formula, symmetry, system, theory, result
orthorhombic Ga3Mn5, Cmmm, -, "Meep, on r2SCAN", wire-grid polarizer extinction ratio at 248 nm 27.6 dB; optical transmission through the wire-grid polarizer (WGP) at 248 nm 47 %
cubic NiBiSe, P2_13, -, r2SCAN+rVV10, rigidity modulus 49 GPa; elastic modulus (E) 125 GPa
triclinic Ti3MgLa2Ca2O12, P1, (0 0 1) surface, DFT (r2SCAN), surface energy 1.30 J m⁻²
HfSiTe, P4/nmm, -, "the Boltzmann equation for a metal (r2SCAN, scaled by Ziman's formula, with PBEsol's spin-orbit correction)", "Ziman resistivity ρ_e-ph at T = 77 K (r²SCAN plus SOC correction, if any) 2.11 uOhm cm"
rhombohedral Th3Pr2, R-3m, (0001) surface, r2SCAN+rVV10, electron work function 3.53 eV
triclinic V6Fe4Mn3O24, P-1, -, "HSE06, on the structure from r2SCAN+U+rVV10, of the electrons alone, at long wavelengths", refractive index (RI) 2.142; optical anisotropy Δn 0.056
tetragonal ordered Mg0.5Hg0.5SnAs2, I-4, -, DFT (r2SCAN), "electron-phonon coupling strength calculated with r2SCAN at a hole concentration of 0.05 per atom 0.277; ω_log (r2SCAN, 0.05 holes/atom) 9.2 meV; anisotropic T_c at a doping of 0.05 holes per atom (r2SCAN) 0.0 K; r2SCAN T_c for p-type doping of 0.05 holes per atom 0.0 K"
CuAu-ordered Ga0.5Al0.5As, P-4m2, (2 1 0) surface, r2SCAN+rVV10, surface energy 1.13 J m⁻²